Computed values

We ran optB88-vdW//r2SCAN+rVV10 on the reaction [C4H3S]* + MoO2Cl2 → Cl* + [C4H3S]MoO2Cl* at a full inhibitor layer of thiophene (bound by thiophene → C4H3S* + ½ H2; 3.9 per nm²) on clean TiN(100) surface (cell footprint 1.78 nm²) (remark: not checked against measurements; its electronic state is in doubt; other bonds change too) and found that its energy of the adsorbed products relative to the separated reactants is -2.07 eV.

When the gas-phase dissociation GaMeCl → GaCl + CH3 is calculated with r2SCAN-D4//ωB97X-D3(BJ) (remark: not checked against measurements), the dissociation energy at 0 K is 0.87 eV.

We ran r2SCAN+rVV10 on a surface O atom (bonded to Si, and to V of the adsorbate; 0.1 Å above the adsorbate-free surface's top heavy atom) beside the adsorbed product of the step O-H* + VOCl3 → O-VOCl2* + HCl on α-cristobalite SiO$_2$(101) surface with 4.9 single silanol groups per nm² (adsorption density 0.61 nm⁻²) (remark: the product may have lower forms) and found that its length of the O–Si bond is 1.65 angstrom and its O–V bond length to the adsorbate is 1.73 angstrom.

When a C atom (bonded to 3 H and C) of intact adsorbed Si(nPr)Cl3 on hydroxylated monoclinic HfO2(-111), with 2.3 terminal OH and 2.3 bridging OH per nm² (coverage 0.76 per nm²) is calculated with r2SCAN on r2SCAN+rVV10 geometries (remark: at best metastable, as a reacted form is lower), the Bader charge on C in the ground state is 0.04 e, the QTAIM charge of C in the presence of the core hole, including the hole's charge is -1.08 e and the increase in the adsorbate's Bader electron population with the core hole (an overestimate of the charge transfer) is 0.08.

We ran G0W0 from r2SCAN + r2SCAN relaxation energies on hydrogen on the arsenic site in CuAu-ordered Ga$_{0.5}$Al$_{0.5}$As (ordered alloy) (remark: not converged with the cell's size; not checked against measurements) and found that its (+2/0) defect level above the top of the valence band is 0.77 eV and its (0/-2) defect level above the top of the valence band is 1.48 eV.

When a Zn atom (neighbours O at 1.93, 1.98 and 2.00 Å; H at 1.69 Å; nearest metal Zn at 2.83 Å; 1.69 Å from the defect) at an O vacancy holding one H (charge +1; as H on metal; the missing O was bonded to 1 In and 3 Zn; nearest metals Zn at 1.9 Å, Zn at 2.0 Å, In at 2.3 Å, Zn at 2.4 Å and Zn at 3.1 Å) in amorphous In-Zn mixed oxide with a molar In-to-Zn ratio of 1:3 is calculated with HSE06 on r2SCAN geometries (remark: such values missed their lab check; a learned potential made the glass), the C_Q(⁶⁷Zn) is 9.7 MHz and the EFG asymmetry parameter η is 0.46.

We ran transition-state theory on r2SCAN+rVV10 on the reaction Hf(MeCp)2Me(OMe) → Hf(MeCp)2(OMe)* + Me* (Hf(MeCp)2Me(OMe) = methoxo(methyl)bis(methylcyclopentadienyl)hafnium) at a full inhibitor layer of butanal (bound by butanal → C4H7O* + ½ H2; 3.8 per nm²) on clean (0001) facet of Ru (in-plane cell area 1.57 nm², pressure of the gas 10 Pa) (remark: not checked against measurements; with estimated vibrations) and found that its log10 of the attempt frequency for reaction from the adsorbed state in s⁻¹ at 250 °C is 10.4 and its log10 of the surface reaction rate constant relative to the adsorbed state, k in s⁻¹, T = 250 °C is -4.1.

When an Al atom (bonded to 7 Ti at 2.64 to 2.84 Å, 1 Al at 2.83 Å and 1 Hf at 3.12 Å; bonded to the added Al; in the electrode's outer plane) at Al on Ti's site (in the electrode's outer plane) in a stack of amorphous HfO$_2$ film with Ti$_3$AlC(001) top and bottom electrodes is calculated with LAK ΔSCF on r2SCAN geometries (remark: atoms' shifts narrowly missed their lab check; one small model of the interface; the stack's own moments are left out; the frozen core made Al's shifts 12% off in test molecules), the ΔE$_B$(Al 2p) relative to the same atom in the defect-free system is 0.10 eV.

When one Ag atom on free-standing graphene with a four-atom hole (one C and its three neighbours) is calculated with RPBE on r2SCAN+rVV10 geometries (remark: not checked against measurements; leaving the opening costs more; this method shows no barrier at that structure), the permeation barrier across the sheet, referenced to the lowest-energy site is -0.53 eV.

We ran r²SCAN on an In atom (bonded to 4 O; to 6 O without the defect; 2.77 Å from the defect) at an O vacancy (charge +2; the missing O was bonded to 3 In and 1 Zn; nearest metals Zn at 2.1 Å, In at 2.5 Å, In at 2.8 Å, In at 2.9 Å and Zn at 3.2 Å) in amorphous multicomponent oxide with In, Ga and Zn cations in a mole ratio of 5:1:3 (remark: not checked against measurements; a learned potential made the glass; includes a lasting rearrangement of the glass; without the cell's charged background, about 0.2 eV higher per unit of positive charge; with the core hole its sign may differ) and found that its In 1s XPS binding energy shift (initial-state approximation) referenced to the mean of all In sites in the defect-free film is -0.04 eV and its initial-state In 1s core-level binding energy shift relative to the same atom in the defect-free structure is -0.09 eV.

When Mg on Si's site next to a vacancy of N in β-Si3N4 (P63/m) (on the N site with 3 Si neighbours at a mean 1.74 Å, net spin 1 μB at charge -2 and 0 μB at charge -3) is calculated with DD-r2SCAN (remark: the pair isn't bound at some charges; such values missed their lab check), the lattice relaxation energy in charge state -2, starting from the relaxed structure of charge state -3 is 0.85 eV, the HR factor, q = -2, starting at the q = -3 geometry is 14, the 1D effective phonon energy ħΩ, charge -2, -2/-3 CCD is 52 meV, the lattice relaxation energy in charge state -3, starting from the relaxed structure of charge state -2 is 0.85 eV, the HR factor, q = -3, starting at the q = -2 geometry is 14 and the 1D effective phonon energy ħΩ, charge -3, -2/-3 CCD is 53 meV.

When the reaction [TaO(OH)$_3$(H$_2$O)$_2$] + C$_2$H$_4$O$_3$ ⇌ [Ta(C$_2$H$_2$O$_3$)(OH)$_3$(H$_2$O)] + 2 H$_2$O in aqueous solution (ligand, in any protonation state: glycolate) is calculated with DLPNO-CCSD(T)/CBS//B3LYP-D4 plus ωB97M-V/SMD solvation with no outer waters (remark: not checked against measurements, and ωB97M-V/SMD's mean absolute error on binding constants is 8.1 log units), the log10(K$_{eq}$) at T = 25 °C is 7.1.

We ran HSE on the La-decorated O vacancy (2 adjacent Hf replaced with 2 La) in the vicinity of the a-HfO$_2$-on-a-InGaZn$_4$O$_7$ interface (depth in a-HfO$_2$ = 0.2 Å, relative to interface 1) (remark: one site in one model) and found that its total spin magnetisation in charge state 0 is 0.00 μ_B.

When the reaction of the NH$_2$O⁻ anion with Si(OSiH$_3$)$_2$F–OSiH$_3$ (model compound for SiO$_2$) that cleaves the Si–O linkage in water (3 additional explicit water molecules, 1 M etchant, associative mechanism) is calculated with ωB97M-V/SMD//B3LYP-D4 (remark: this method missed its lab check), the Gibbs free energy of association of the separated reactants into the reactant complex at 25 °C is 21.3 kJ/mol, the ΔG‡(TS1) vs. separated reactants (Si–O formation + H transfer, 25 °C) is 41.3 kJ/mol, the G(first intermediate, adduct) − G(separated reactants) at 25 °C is -37.7 kJ/mol, the Gibbs energy at 25 °C of the second transition state, where the silicon–oxygen bond forms, referenced to infinitely separated reactants is 4.4 kJ/mol, the ΔG(separated reactants → adduct Int2) at 25 °C is -13.4 kJ/mol and the Gibbs free energy of TS3 (Si-O bond cleavage) relative to the separated reactants at 25 °C is 22.3 kJ/mol.

We ran ωB97M-V/SMD//B3LYP-D4 on the hydrolytic scission of the Si–Si bond of the silicon model cluster Si(SiH$_3$)$_2$(OH)-SiH$_3$ in water with assistance from ethylenediamine (EDA) (3 additional explicit water molecules, 1 M etchant, associative mechanism) (remark: this method missed its lab check) and found that its ΔE$_{elec}$ of the product complex vs. separated reactants is -134.2 kJ/mol.

We ran r2SCAN+rVV10 on single Rh atom on freestanding 1H-WS$_2$ monolayer with two adjacent S column vacancies (four S atoms missing) (remark: this method missed its lab check) and found that its E$_{bind}$ at the most favourable binding site, free-atom reference, positive when bound is 4.87 eV, its relative energy of the permeation transition state (reference: isolated atom) is -2.80 eV, its most favourable site energy per Rh atom relative to bulk Rh is 0.92 eV, its transition-state energy of through-layer migration, bulk rhodium as reference is 2.99 eV, its most favorable site energy, adatom on the perfect sheet as reference is -2.19 eV and its energy relative to an adatom on the pristine sheet at the transition state for passing through is -0.13 eV.

When L12 ScIr$_3$ (Pm-3m) (single-crystalline, (111) top surface, I ∥ [10-1], specularity parameter p = 0 at all surfaces) is calculated with r2SCAN + a Boltzmann size-effect model (remark: not checked against measurements; its bulk resistivity comes from a calculation that missed its lab check), the film resistivity ρ at t = 5 nm, T = 295 K is 27.7 μΩ-cm, the film resistivity ρ at t = 10 nm, T = 295 K is 24.4 μΩ-cm and the film resistivity ρ at t = 20 nm, T = 295 K is 22.7 μΩ-cm.

When the isolated neutral Li–Li diatomic system (lowest-energy state found, zero impact parameter, as a function of c.m. collision energy) is calculated with scalar-relativistic PBE0 (remark: not checked against measurements), the classical turning point at 1000 eV is 0.0860 angstrom.

When the reaction Al(acac)* + F* + Sn(acac)2(g) → Al(acac)2* + SnF(acac)(g) at a top Al atom (originally bonded to 3 O and 3 F) on fluorinated (0001)-oriented alpha-phase Al$_2$O$_3$, fluorine areal density 15.3×10¹⁴ cm⁻² (simulation cell with a 1.37 nm² cross-section parallel to the surface) is calculated with HSE06-D3(BJ)//r2SCAN+rVV10 (remark: not checked against measurements; a state may be metastable), the reaction energy for uptake of the ligand is -0.27 eV.

When a Ga atom (bonded to 5 O at 1.85 to 2.01 Å; 1.9 Å from the defect's centre; 0.8 Å into the amorphous In3GaZn2O8 from the interface) at an O vacancy (charge +2; 0.1 Å into the amorphous In3GaZn2O8 from the interface) in a stack of amorphous Al2O3 on amorphous In3GaZn2O8 is calculated with r2SCAN ΔSCF on HSE06 geometries (remark: atoms' shifts narrowly missed their lab check; one small model of the interface; includes a wider rearrangement of the stack; atoms move off their sites), the gallium 2p binding energy minus its average over the interior of the amorphous In$_3$GaZn$_2$O$_8$ lacking the defect is -0.02 eV.

We ran B2GP-PLYP-D3(BJ)//ωB97X-D3(BJ) on the electron-attachment-induced fragmentation of vapor-phase ZrCl$_3$(OAc) into ZrCl$_2$(OAc)⁻ and neutral Cl (remark: not checked against measurements; a ground state's spin is unsure) and found that its thermodynamic threshold energy at 0 K is 3.86 eV.

We ran GGA-PBEsol on the band of the S-H stretch of SH bonded to Zn (the lower in wavenumber of 2 such; one mode per cell) on zinc-blende ZnS(110) slab bearing two intact H$_2$S, one SH and one H for every three surface Zn atoms (cell covering 1.2 square nanometres) and found that its harmonic frequency is 2429 1/cm.

We ran ωB97M-V/SMD//B3LYP-D4 on the aqueous cleavage of the Hf-O bond of Hf(OH)3-OZr(OH)3 (a cluster model of doped or mixed HfO2) by HCl (extra explicit H2O: 3, etchant: 1 mol/L, preassociated, pathway: metal binds incoming ligand first) (remark: this method missed its lab check; the metal has fewer neighbors than in many solids, so may react far more easily than its film; the metal may hold too few waters; ωB97M-V's barriers on metals are below measured ones; forms with a further bridge, which can be much lower, were left out) and found that its gas-phase electronic term ΔE‡_gas of the Gibbs energy of activation at 25 °C is 50.2 kJ/mol, its continuum solvation term of the activation Gibbs energy ΔG‡ at 25 °C is 29.1 kJ/mol, its zero-point component ΔE$_{ZPE}$ of the Gibbs activation energy at 25 °C is 0.6 kJ/mol, its thermal enthalpy term ΔH‡_therm of the Gibbs energy of activation at 25 °C is -4.0 kJ/mol and its contribution of the entropy of activation to ΔG‡ at 25 °C (−TΔS‡) is 6.1 kJ/mol.

When the Langmuir–Hinshelwood step RhCl(PF₃)₂* + SiH₃* → Rh(PF₃)₂* + SiH₃Cl* on the Si termination of RhSi(011) (structure type MnP, lattice constants b < a < c) is calculated with harmonic transition-state theory on r2SCAN+rVV10//rev-vdW-DF2 (remark: the same calculation in rev-vdW-DF2 missed its lab check on barriers), the log10 of the site-normalized forward rate constant in s⁻¹ at unit coverages, 200 °C is 1.6, the log10 of the site-normalized forward rate constant in s⁻¹ at unit coverages, 300 °C is 3.6, the log10 of the site-normalized forward rate constant in s⁻¹ at unit coverages, 400 °C is 5.0 and the common logarithm of the rate constant of the back reaction in s⁻¹ per site, at 300 °C and unit coverages is 9.1.

When the dissociation of adsorbed CH$_3$CH$_2$CH$_3$ into adsorbed CH$_3$CHCH$_3$ and H on the Co/Si-terminated CoSi(100) surface is calculated with optB88-vdW//rev-vdW-DF2 (remark: the same calculation in rev-vdW-DF2 missed its lab check), the forward barrier E$_a$,fwd, referenced to the adsorbed reactant is 0.78 eV and the transition-state energy referenced to the vapor-phase reactant is 0.24 eV.

We ran r²SCAN on Ta at the Σ5 (001) twist grain boundary in bcc Mo (1.01 solute atoms per nm²) (remark: this method missed its lab check) and found that its strongest-binding-site segregation energy, relative to the most stable site in bulk Mo (negative if bound) is -0.06 eV.

When an O atom (neighbours Ga at 1.87 Å (which has 4 O), Ga at 2.04 Å (5 O), Zn at 2.24 Å (5 O), In at 2.25 Å (6 O), Zn at 2.48 Å (3 O); 3.72 Å from the defect) at an O vacancy (charge 0; the missing O was bonded to 1 In and 2 Zn; nearest metals Zn at 1.4 Å, In at 1.7 Å, Zn at 1.8 Å, In at 3.2 Å and Zn at 3.5 Å) in a-InGaZnO$_4$ model prepared by cooling at 270 K/ps (convolved with a 1 eV broadening function, energies calibrated on the observed peak of ZnO) is calculated with r2SCAN with half a core hole (remark: such values missed their lab check; a learned potential made the glass; the structure isn't a minimum in HSE06), the O K-edge absorption onset at a cross section of 0.25 Mb is 532.10 eV, the O K-edge XAS centroid (528–548 eV) is 538.77 eV, the energy of the 1st of 2 peaks in the oxygen K-edge X-ray absorption spectrum is 534.7 eV and the energy of the 2nd of 2 peaks in the O K-edge XANES is 538.9 eV.

When an O atom (bonded to 1 In, 2 Ga and 1 Zn; to 2 Ga and 1 Zn without the defect; 3.95 Å from the defect) at an O vacancy holding two H (charge 0; as two H on metals; the missing O was bonded to 4 In; nearest metals In at 1.9 Å, In at 2.4 Å, In at 2.6 Å, In at 3.5 Å and In at 3.6 Å) in amorphous In-Ga-Zn oxide (In:Ga:Zn = 2:1:1) is calculated with HSE06 on r2SCAN geometries (remark: such values missed their lab check; a learned potential made the glass; includes a lasting rearrangement of the glass), the ¹⁷O C_Q is 2.90 MHz.

When interstitial O in amorphous In-Ga-Zn-O with an In:Ga:Zn atomic ratio of 1:3:6 (at a site where it rests at charge 0 as a peroxide ion, with O bonded to Ga at 1.92 Å, Zn at 2.13 Å, Zn at 2.19 Å, and O bonded to Zn at 2.08 Å, Ga at 2.08 Å, Fermi level at the conduction band minimum, against ½O2) is calculated with HSE (remark: a learned potential made the glass; not checked against measurements, and a related check on crystals missed; one site in one model), the defect formation energy, q = 0 is 1.02 eV.

When platinum on the tantalum site in B-tantalum(V) oxide is calculated with r²SCAN, the Q$_{Bader}$(Pt), q = +3 is 2.16 e, the Q$_{Bader}$(Pt), q = +2 is 2.13 e, the Q$_{Bader}$(Pt), q = +1 is 2.05 e, the Q$_{Bader}$(Pt), q = 0 is 1.90 e, the Q$_{Bader}$(Pt), q = -1 is 1.79 e and the Q$_{Bader}$(Pt), q = -2 is 1.50 e.

We ran HSE on Cl on As's site in cubic BAs (F-43m) and found that its max. stable charge state q is 2 e and its minimum stable charge q$_{min}$ is 0.00 e.

We ran scalar-relativistic Hartree-Fock on the isolated neutral Cl–Hg diatomic system (lowest-lying state found, unrestricted orbitals) (remark: unlike r2SCAN's) and found that its net number of unpaired electrons at 0.35 Å is 1 and its net number of unpaired electrons at 0.4 Å is 1.